Simulation summary

Formula & Case & Method & Net spin on all the La atoms [electrons] & Net spin on all the N atoms [electrons] & Net spin on all the O atoms [electrons] & Net spin on all the Zr atoms [electrons] \\
\hline
A-La2O3 & zirconium-nitrogen pair (ZrLa–NO), q = +3, S = 1/2, 4-fold coordinated O site with a mean La–O distance of 2.39 Å, approximate C1 symmetry & DD-PBE0 on HSE06 geometries & 0.03 & 0.67 & 0.30 & 0.00 \\